Within r²SCAN+rVV10, the Sr<sub>5</sub>SeS<sub>4</sub>(101) surface (space group C2/m) (top layer Sr<sub>5</sub>SeS<sub>4</sub>, then Sr<sub>5</sub>SeS<sub>4</sub>) is found to have an energy of occupied surface states above the valence band maximum of 0.11 eV and a scalar surface stress ½ Tr f (positive if tensile) of 0.9 N/m.